First-principles data

r²SCAN+rVV10 gives Pm-3m TmTl(110) on F-43m ThNiSn(110) a shortest distance across of 2.83 Å and an interface dipole of 0.442 eV.
r²SCAN+rVV10 predicts that Sb2Te3(0001) [R-3m] grown on NaBiO3(0001) [R-3] has a work of separation of 0.245 J/m², a shortest distance across of 3.05 Å and an interface dipole of 0.563 eV.